First-principles data

NiSi2 [Fm-3m], -1.5% biaxial strain in the (110) plane / GGA-PBEsol / lowest optical phonon frequency at Γ (imaginary shown as negative): 305.5 cm-1 / electron-phonon coupling constant λ: 0.270 / electronic MFP λe (T = 300 K): 13.70 nm
Sc2InN3 [P-3m1], -1.2% biaxial strain in the (0001) plane / LDA / calculated direct gap Eg,dir: 1.887 eV
NbAuF6 [Fm-3m, #225] / HSE06 / calculated band-gap energy: 4.01 eV
Ba3SiS4O [R3m, #160], cell parameters taken from Ba3GeS4O / TASK / calculated direct gap Eg,dir: 4.474 eV